First-principles data

Task: estimate the DFT-PBE result for the (010) surface of HfPtSi (Pnma) (7.7 Å film) (remark: doubtful: it includes the strain energy of another functional's geometry).
Answer: γ$_{surf}$ 2.30 J/m²

Task: estimate the DFT-PBEsol result for CuBiOTe (P4/nmm).
Answer: mean atomic volume 19.0 Å³/atom

Task: estimate the DFT-PBEsol result for a neutral Te$_\text{Bi}$ center in a sheet of GeBi$_2$Te$_4$ (28-atom simulation cell, biaxially strained in-plane by +1%).
Answer: vertical distance between the top and bottom atoms 10.77 Å, average displacement of first-nearest-neighbor atoms away from the defect site -0.002 Å and maximum host-atom displacement 0.108 Å

Q: What does MEAM (force field) give for L12 Pd$_3$Ti(111) surface (6.7 Å thick)?
A: The γ$_{surf}$ is 2.03 J/m².

Task: estimate the DFT-PBEsol result for AlMg(11-20) surface (R-3m, No. 166) (9.2 Å thick).
Answer: density of states N(E) averaged over approximately E$_F$ ± 0.2 eV 0.413 states/eV per atom

Task: estimate the PET-OMat-S (machine-learned potential) result for Co3Cu2AgSn2 (Pmm2).
Answer: Voigt–Reuss–Hill shear modulus 40.68 GPa, Hill Young's modulus E$_H$ 109.3 GPa, highest Γ-point phonon frequency of the simulation cell 229.2 cm⁻¹, mixing energy relative to Co$_3$Cu$_3$Sn$_2$ and Co$_3$Ag$_3$Sn$_2$ in the Pmm2 structure 5.323 meV atom⁻¹, ν (Hill average) 0.343 and polycrystalline P-wave velocity 4.262 km s⁻¹

Task: estimate the DFT-PBE result for nickeline (NiAs) (P6$_3$/mmc, No. 194).
Answer: density of states N(E) averaged over approximately E$_F$ ± 0.4 eV 0.611 states/eV per atom

Task: estimate the DFT-PBE result for SnZnPAs(11-20) surface (R3m, No. 160) (6.2 Å thick).
Answer: γ$_{surf}$ 0.56 J/m²

Q: What does PET-OMat-S (machine-learned potential) give for chalcopyrite BeSiAs$_2$?
A: The mean atomic volume is 19.4 Å³/atom.

Q: What does DFT-PBEsol give for AlGaInP$_3$(010) surface (Imm2, No. 44) (9.9 Å thick)?
A: The calculated lowest direct band-gap energy E$_{dir}$ is 1.341 eV.

Task: estimate the DFT (r2SCAN) result for a Sn$_\text{Sb}$ center in La$_3$Si$_3$Sb (P-6m2, No. 187) (1/4 substitution).
Answer: density of states N(E) averaged over approximately E$_F$ ± 0.4 eV 0.426 states/eV per atom

Q: What does DFT (r2SCAN) give for Ga substituting for Sn (site 1 of 3) in Sn3Si5 (Pmm2) (1 in 12)?
A: The lattice parameter along the a axis is 4.044 Å, the cell parameter along the b axis is 4.128 Å, the length of lattice vector c is 11.87 Å, the average nearest-neighbor distance at the 4-coordinate dopant site is 2.422 Å and the lattice volume change on a per-atom basis is -1.507 %.

Q: What does DFT-PBE give for MoFeAs$_2$(100) surface (Pmn2$_1$, No. 31) (8.4 Å thick)?
A: The magnetic moment is 0.61 Bohr magnetons per atom.

Task: estimate the r2SCAN+rVV10 result for TiZr$_3$Hf$_2$N$_6$ (P3m1, No. 156).
Answer: density of states N(E) averaged over approximately E$_F$ ± 0.4 eV 0.323 states/eV per atom

Q: What does vdW-DF give for a (001) film of Pt$_2$V (film thickness ~13 Å)?
A: The work function Φ is 5.07 eV.

Task: estimate the DFT-PBE result for Al$_8$MoTi$_3$ (Imm2, No. 44) (remark: doubtful: it includes the strain energy of another functional's geometry).
Answer: E$_f$ -0.36 eV per atom